Computed values

According to r2SCAN+rVV10, Rb2LaPaS4 (P2/m) has an absolute value of the spin moment μS at the Pa site (SOC included) of 1.14 Bohr magnetons.
According to r2SCAN, fluorite-type PtIn2 has a 400–700 nm absorption cross section per volume of a sphere in water in the small-particle limit of 27 μm²/μm³ and a 700–1350 nm absorption cross section per volume of a sphere in water in the small-particle limit of 1.9 μm²/μm³.